HSE06 predicts that the (11-20) surface of Ga2PSb [P3m1] (4.1 Å film) (remark: doubtful: it includes the strain energy of another functional's geometry) has a surface formation energy of 0.4 J m⁻².
TM predicts that the (010) surface of Ag2SbTe2Se [Cmc21] (10.8 Å film) (remark: doubtful: it includes the strain energy of another functional's geometry) has a surface formation energy of 0.1 J m⁻².
HSE06 predicts that Ta₂InSe₂S₂(100) [Imm2] (slab thickness = 5.1 Å) (remark: doubtful: it includes the strain energy of another functional's geometry) has a surface formation energy of 0.9 J m⁻².
PET-MAD-S 1.6 (machine-learned potential) predicts that the (100) surface of Sr2Sc2Bi2S [I4/mmm] (12.2 Å film) has a surface formation energy of 0.7 J m⁻².
PET-OMat-S (machine-learned potential) gives tetragonal BaO₂(100) [I4/mmm] (slab thickness = 3.8 Å) a surface formation energy of 0.6 J m⁻².
GAM gives PdAg₂(100) [Pnma] (slab thickness = 11.5 Å) (remark: doubtful: it includes the strain energy of another functional's geometry) a surface formation energy of 0.9 J m⁻².
PBEsol predicts that the (110) surface of RuCuZn2 [Fm-3m] (4.2 Å film) has a surface formation energy of 1.6 J m⁻².
r²SCAN+SOC predicts that the (110) surface of TaPd [P4/nmm] (4.6 Å film) (remark: doubtful: it includes the strain energy of another functional's geometry) has a surface formation energy of 2.2 J m⁻².
MACE-MPA-0 (machine-learned potential) gives LaPd₇As₂(100) [I4/mmm] (slab thickness = 8.3 Å) a surface formation energy of 1.0 J m⁻².
LDA gives Ti₂TaW₂Mo₄(100) [C2/m] (slab thickness = 6.4 Å) (remark: doubtful: it includes the strain energy of another functional's geometry) a surface formation energy of 3.6 J m⁻².
r2SCAN gives Sc₃CuZn₃Si₂(101̄0) [P6̄2m] (slab thickness = 16.6 Å) a surface formation energy of 1.7 J m⁻².
r2SCAN predicts that the (110) surface of Ga2V2O7 [C2/m] (4.9 Å film) has a surface formation energy of 0.9 J m⁻².
LDA gives Pb₂CdSTe₂(112̄0) [P3̄m1] (slab thickness = 6.5 Å) (remark: doubtful: it includes the strain energy of another functional's geometry) a surface formation energy of 0.5 J m⁻².
PBEsol gives SrSO₃(010) [P2₁/m] (slab thickness = 5.3 Å) a surface formation energy of 0.5 J m⁻².
PBEsol predicts that Ge₃SeTe₂(112̄0) [P3m1] (slab thickness = 10.2 Å) has a surface formation energy of 0.4 J m⁻².
PBEsol predicts that LaHS₂(110) [P2₁/m] (slab thickness = 10.1 Å) has a surface formation energy of 0.8 J m⁻².
HSE03 gives MgCd₃S₂Se₂(112̄0) [R3m] (slab thickness = 10.5 Å) (remark: doubtful: it includes the strain energy of another functional's geometry) a surface formation energy of 0.4 J m⁻².
PBEsol predicts that the (10-10) surface of NbPdSi [P-62m] (3.7 Å film) has a surface formation energy of 2.3 J m⁻².
SG4 predicts that the (10-11) surface of Co5Te6 [R-3] (16.2 Å film) (remark: doubtful: it includes the strain energy of another functional's geometry) has a surface formation energy of 0.7 J m⁻².
r2SCAN predicts that the (110) surface of half-Heusler LuPtSb [F-43m] (6.8 Å film) (remark: doubtful: it includes the strain energy of another functional's geometry) has a surface formation energy of 1.3 J m⁻².
BEEF-vdW gives Pb₂Sn₂SeTe₃(100) [C2/m] (slab thickness = 21.8 Å) (remark: doubtful: it includes the strain energy of another functional's geometry) a surface formation energy of 0.4 J m⁻².
PET-OMat-S (machine-learned potential) predicts that layered perovskite K₂NiF₄(001) (slab thickness = 13.0 Å) (remark: not the ground state) has a surface formation energy of 0.2 J m⁻².
PET-MAD-S 1.6 (machine-learned potential) gives the (11-20) surface of MgZn4S4Te [R3m] (5.9 Å film) a surface formation energy of 0.5 J m⁻².
vdW-DF3-opt2 predicts that the (11-20) surface of BaTlSb [P63mc] (9.7 Å film) (remark: doubtful: it includes the strain energy of another functional's geometry) has a surface formation energy of 0.5 J m⁻².